Cu2HgSeSiTe3 (Cm, #8) | r2SCAN + spin-orbit coupling (remark: The undoped crystal's own electrons and holes change the coefficient by 10 μV/K or more up to 10¹⁸ per cm³ at 300 K, up to 10¹⁹ at 600 K and up to 10²⁰ at 900 K, and the second set's often at heavier doping and lower temperature too. Those values, of which some even have their sign reversed, hang on the gap, and on giving electrons and holes the same relaxation time. r2SCAN usually makes a gap too narrow. HSE06 gives these bands a gap of 0.59 eV) | n_i at 300 K: 8e+17 per cm³ | n_i at 600 K: 5.3e+18 per cm³ | n_i at 900 K: 1.5e+19 per cm³